* the second intermediate in the aqueous cleavage of the Si-O bond of Si(OH)2-O in the ring Si(OH)2O(SiH2O)3 (a cluster model of SiO2) by water, 3 further explicit waters, in pure water, associative path; at this point: adduct: ωB97M-V/SMD//B3LYP-D4 Si-O WBO (bond to leaving group) 0.61, IAO charge on the central Si atom 1.87 e, q$_{IAO}$(leaving O) -1.01 e
* the first transition state in the aqueous cleavage of the Si-O bond of Si(NHSiH3)2(OH)-OSiH3 (a cluster model of silicon oxynitride) by OH⁻, 3 further explicit waters, etchant at 1 mol/L, associative path; at this point: Si-O forms: ωB97M-V/SMD//B3LYP-D4 Si-O WBO (bond to leaving group) 0.65, IAO charge on the central Si atom 1.82 e, q$_{IAO}$(leaving O) -1.01 e, forming-bond Si–O Wiberg index 0.12
* second intermediate in the aqueous cleavage of the Si-O bond of Si(OH)2F-OSi(OH)3 (a cluster model of SiO2) by water (helped by H2SO4), 3 further explicit waters, etchant at 1 mol/L, its parts already together, associative path; at this point: adduct: ωB97M-V/SMD//B3LYP-D4 Si-O WBO (bond to leaving group) 0.51, IAO charge on the central Si atom 1.93 e, q$_{IAO}$(leaving O) -1.01 e
* first transition state in the aqueous cleavage of the Si-O bond of Si(OSiH3)2(OH)-OSiH3 (a cluster model of SiO2) by water (helped by ethylenediamine), 3 further explicit waters, etchant at 1 mol/L, associative path; at this point: Si-O forms and H transfer: ωB97M-V/SMD//B3LYP-D4 Si-O WBO (bond to leaving group) 0.56, IAO charge on the central Si atom 1.83 e, q$_{IAO}$(leaving O) -1.01 e, forming-bond Si–O Wiberg index 0.34
* the second transition state in the aqueous cleavage of the Si-O bond of SiF3-OSi(OH)F2 (a cluster model of SiO2) by acid hydrolysis with H3O⁺, 3 further explicit waters, etchant at 1 mol/L, associative path; at this point: Si-O breaks and 2 H transfers: ωB97M-V/SMD//B3LYP-D4 Si-O WBO (bond to leaving group) 0.42, IAO charge on the central Si atom 2.05 e, q$_{IAO}$(leaving O) -0.92 e
* the first transition state in the aqueous cleavage of the Si-O bond of Si(NHSiH3)2(OH)-OSiH3 (a cluster model of silicon oxynitride) by water, 3 further explicit waters, in pure water, associative path; at this point: Si-O forms and 2 H transfers: ωB97M-V/SMD//B3LYP-D4 Si-O WBO (bond to leaving group) 0.51, IAO charge on the central Si atom 1.77 e, q$_{IAO}$(leaving O) -1.02 e, forming-bond Si–O Wiberg index 0.50
* second transition state in the aqueous cleavage of the Si-O bond of Si(OH)3-OTi(OH)3 (a cluster model of a silicate of Ti) by OH⁻, 3 further explicit waters, etchant at 1 mol/L, associative path; at this point: Si-O breaks: ωB97M-V/SMD//B3LYP-D4 Si-O WBO (bond to leaving group) 0.29, IAO charge on the central Si atom 1.87 e, q$_{IAO}$(leaving O) -0.78 e
* second transition state in the aqueous cleavage of the Si-O bond of Si(OH)F2-OSiH3 (a cluster model of SiO2) by water (helped by F⁻), 3 further explicit waters, etchant at 1 mol/L, associative path; at this point: Si-O breaks and H transfer: ωB97M-V/SMD//B3LYP-D4 Si-O WBO (bond to leaving group) 0.24, IAO charge on the central Si atom 1.99 e, q$_{IAO}$(leaving O) -0.89 e
* fourth transition state in the aqueous cleavage of the Si-O bond of Si(NH2)3-OSiH3 (a cluster model of silicon oxynitride) by HF with H3O⁺, 3 further explicit waters, etchant at 1 mol/L, its parts already together, associative path; at this point: H transfer: ωB97M-V/SMD//B3LYP-D4 Si-O WBO (bond to leaving group) 0.59, IAO charge on the central Si atom 1.80 e, q$_{IAO}$(leaving O) -1.04 e
* the intermediate in the aqueous cleavage of the Si-O bond of Si(OH)3-OSiH3 (a cluster model of SiO2) by acid hydrolysis with H3O⁺, 1 further explicit water, etchant at 1 mol/L, associative path; at this point: adduct: ωB97M-V/SMD//B3LYP-D4 Si-O WBO (bond to leaving group) 0.46, IAO charge on the central Si atom 1.91 e, q$_{IAO}$(leaving O) -0.85 e
* third transition state in the aqueous cleavage of the Si-O bond of SiF3-OB(OH)3⁻ (a cluster model of borosilicate glass) by HF with H3O⁺, 3 further explicit waters, etchant at 1 mol/L, its parts already together, associative path; at this point: Si-O forms: ωB97M-V/SMD//B3LYP-D4 Si-O WBO (bond to leaving group) 0.54, IAO charge on the central Si atom 2.06 e, q$_{IAO}$(leaving O) -0.73 e, forming-bond Si–O Wiberg index 0.04
* second TS of F⁻-induced Si–O bond scission in aqueous Si(OH)F$_{2}$-OSiH$_{3}$ (a molecular model of SiO$_{2}$), no further explicit waters, etchant at 1 mol/L, associative path; at this point: Si-O breaks and H transfer: ωB97M-V/SMD//B3LYP-D4 Si-O WBO (bond to leaving group) 0.13, IAO charge on the central Si atom 2.09 e, q$_{IAO}$(leaving O) -1.12 e
* second reaction intermediate (IM2) in the aqueous-phase Si–O scission of the SiO$_{2}$ model cluster Si(OH)$_{2}$F-OSi(OH)$_{3}$ by HF, 3 further explicit waters, etchant at 1 mol/L, associative path; at this point: adduct: ωB97M-V/SMD//B3LYP-D4 Si-O WBO (bond to leaving group) 0.40, IAO charge on the central Si atom 1.99 e, q$_{IAO}$(leaving O) -0.88 e
* the first intermediate in the aqueous cleavage of the Si-O bond of Si(OH)3-OGa(OH)2(H2O) (a cluster model of a silicate of Ga) by water, 3 further explicit waters, in pure water, associative path; at this point: adduct: ωB97M-V/SMD//B3LYP-D4 Si-O WBO (bond to leaving group) 0.52, IAO charge on the central Si atom 1.89 e, q$_{IAO}$(leaving O) -0.84 e
* fourth intermediate in the aqueous cleavage of the Si-O bond of Si(OSiH3)2(NH2)-OSiH3 (a cluster model of silicon oxynitride) by HF, 3 further explicit waters, etchant at 1 mol/L, associative path; at this point: adduct: ωB97M-V/SMD//B3LYP-D4 Si-O WBO (bond to leaving group) 0.35, IAO charge on the central Si atom 1.84 e, q$_{IAO}$(leaving O) -0.83 e, Wiberg bond order of the new Si–F bond 0.51
* first intermediate in the aqueous cleavage of the Si-O bond of SiF3-OSi(NH2)3 (a cluster model of silicon oxynitride) by HF2⁻, 3 further explicit waters, etchant at 1 mol/L, associative path; at this point: adduct: ωB97M-V/SMD//B3LYP-D4 Si-O WBO (bond to leaving group) 0.66, IAO charge on the central Si atom 2.00 e, q$_{IAO}$(leaving O) -1.02 e
* the first transition state in the aqueous cleavage of the Si-O bond of Si(OH)3-OH by H2F3⁻, 3 further explicit waters, etchant at 1 mol/L, associative path; at this point: Si-F forms and H transfer: ωB97M-V/SMD//B3LYP-D4 Si-O WBO (bond to leaving group) 0.60, IAO charge on the central Si atom 1.91 e, q$_{IAO}$(leaving O) -0.85 e, forming-bond Si–F Wiberg index 0.22
* second transition state in the aqueous cleavage of the Si-O bond of Si(OH)-O at a corner of the prism Si6O9, on the edge between its two triangles, whose other corners bear H (a cluster model of SiO2) by HF with H3O⁺, 3 further explicit waters, etchant at 1 mol/L, its parts already together, associative path; at this point: Si-O breaks and H transfer: ωB97M-V/SMD//B3LYP-D4 Si-O WBO (bond to leaving group) 0.38, IAO charge on the central Si atom 1.92 e, q$_{IAO}$(leaving O) -0.90 e
* TS3 for Si–O cleavage by H$_{2}$SO$_{4}$ in the SiO$_{2}$ cluster model SiF$_{3}$-OSiH$_{3}$ in aqueous solution, 3 further explicit waters, etchant at 1 mol/L, its parts already together, associative path; at this point: Si-O breaks: ωB97M-V/SMD//B3LYP-D4 Si-O WBO (bond to leaving group) 0.20, IAO charge on the central Si atom 2.08 e, q$_{IAO}$(leaving O) -0.86 e
* fourth transition state in the aqueous cleavage of the Si-O bond of SiF3-OSi(OH)F2 (a cluster model of SiO2) by F⁻, 3 further explicit waters, etchant at 1 mol/L, associative path; at this point: Si-O breaks: ωB97M-V/SMD//B3LYP-D4 (remark: the vibrations don't confirm a saddle) Si-O WBO (bond to leaving group) 0.14, IAO charge on the central Si atom 2.01 e, q$_{IAO}$(leaving O) -0.89 e
* second transition state in the aqueous cleavage of the Si-O bond of Si(OH)2-O in the ring Si(OH)2O(SiH2O)2 (a cluster model of strained SiO2) by F⁻, 3 further explicit waters, etchant at 1 mol/L, associative path; at this point: Si-O breaks: ωB97M-V/SMD//B3LYP-D4 Si-O WBO (bond to leaving group) 0.24, IAO charge on the central Si atom 1.93 e, q$_{IAO}$(leaving O) -1.04 e
* third transition state in the aqueous cleavage of the Si-O bond of SiF3-OSi(OH)3 (a cluster model of SiO2) by F⁻, 3 further explicit waters, etchant at 1 mol/L, associative path; at this point: 3 H transfers: ωB97M-V/SMD//B3LYP-D4 Si-O WBO (bond to leaving group) 0.47, IAO charge on the central Si atom 1.96 e, q$_{IAO}$(leaving O) -1.00 e
* second transition state in the aqueous cleavage of the Si-O bond of SiF2-O in the ring SiF2O(SiH2O)4 (a cluster model of SiO2) by OH⁻, 3 further explicit waters, etchant at 1 mol/L, associative path; at this point: Si-O breaks: ωB97M-V/SMD//B3LYP-D4 Si-O WBO (bond to leaving group) 0.09, IAO charge on the central Si atom 2.02 e, q$_{IAO}$(leaving O) -1.04 e
* the second intermediate in the aqueous cleavage of the Si-O bond of SiH2(OH)-OSiH3 (a cluster model of hydrogen silsesquioxane) by HF with H3O⁺, 3 further explicit waters, etchant at 1 mol/L, its parts already together, associative path; at this point: adduct: ωB97M-V/SMD//B3LYP-D4 Si-O WBO (bond to leaving group) 0.46, IAO charge on the central Si atom 1.41 e, q$_{IAO}$(leaving O) -0.97 e, Wiberg bond order of the new Si–F bond 0.47
* intermediate 2 of the SiF$_{3}$-OSi(OH)$_{3}$ + OH⁻ reaction in water (Si–O scission, cluster model of SiO$_{2}$), 3 further explicit waters, etchant at 1 mol/L, associative path; at this point: adduct: ωB97M-V/SMD//B3LYP-D4 Si-O WBO (bond to leaving group) 0.56, IAO charge on the central Si atom 1.94 e, q$_{IAO}$(leaving O) -1.05 e
* first transition state in the aqueous cleavage of the Si-O bond of Si(OSiH3)2F-OSiH3 (a cluster model of SiO2) by water (helped by H2PO4⁻), 3 further explicit waters, etchant at 1 mol/L, associative path; at this point: Si-O forms: ωB97M-V/SMD//B3LYP-D4 Si-O WBO (bond to leaving group) 0.69, IAO charge on the central Si atom 1.95 e, q$_{IAO}$(leaving O) -1.00 e, forming-bond Si–O Wiberg index 0.20
* second TS of F⁻-induced Si–O bond scission in aqueous SiF$_{3}$-OSi(OH)$_{2}$F (a molecular model of SiO$_{2}$), 3 further explicit waters, etchant at 1 mol/L, associative path; at this point: Si-O forms: ωB97M-V/SMD//B3LYP-D4 Si-O WBO (bond to leaving group) 0.65, IAO charge on the central Si atom 2.04 e, q$_{IAO}$(leaving O) -1.03 e, forming-bond Si–O Wiberg index 0.06
* the third transition state in the aqueous cleavage of the Si-O bond of SiF3-OSO2OH (a cluster model of SiO2 in sulfuric acid) by acid hydrolysis with H3O⁺, 3 further explicit waters, etchant at 1 mol/L, associative path; at this point: Si-O breaks and 2 H transfers: ωB97M-V/SMD//B3LYP-D4 Si-O WBO (bond to leaving group) 0.47, IAO charge on the central Si atom 2.02 e, q$_{IAO}$(leaving O) -0.93 e
* second transition state in the aqueous cleavage of the Si-O bond of Si(OSiH3)2(CH3)-OSiH3 (a cluster model of a low-k organosilicate) by water (helped by H3PO4), 3 further explicit waters, etchant at 1 mol/L, associative path; at this point: Si-O breaks and 2 H transfers: ωB97M-V/SMD//B3LYP-D4 Si-O WBO (bond to leaving group) 0.20, IAO charge on the central Si atom 1.78 e, q$_{IAO}$(leaving O) -0.86 e
* first-formed intermediate in the aqueous reaction of HF with the SiO$_{2}$ model cluster Si(OH)F$_{2}$-OSiH$_{3}$ that cleaves the silicon–oxygen bond, 3 further explicit waters, etchant at 1 mol/L, associative path; at this point: adduct: ωB97M-V/SMD//B3LYP-D4 Si-O WBO (bond to leaving group) 0.65, IAO charge on the central Si atom 2.00 e, q$_{IAO}$(leaving O) -1.01 e
* the first intermediate in the aqueous cleavage of the Si-O bond of SiF3-OSi(OH)3 (a cluster model of SiO2) by F⁻ with NH4⁺, 3 further explicit waters, etchant at 1 mol/L, its parts already together, associative path; at this point: adduct: ωB97M-V/SMD//B3LYP-D4 Si-O WBO (bond to leaving group) 0.69, IAO charge on the central Si atom 2.05 e, q$_{IAO}$(leaving O) -1.03 e
* third transition state in the aqueous cleavage of the Si-O bond of Si(OH)2(O⁻)-OSiH3 (a cluster model of SiO2 in an alkali) by acid hydrolysis with H3O⁺, 3 further explicit waters, etchant at 1 mol/L, associative path; at this point: Si-O breaks and H transfer: ωB97M-V/SMD//B3LYP-D4 Si-O WBO (bond to leaving group) 0.41, IAO charge on the central Si atom 1.87 e, q$_{IAO}$(leaving O) -0.92 e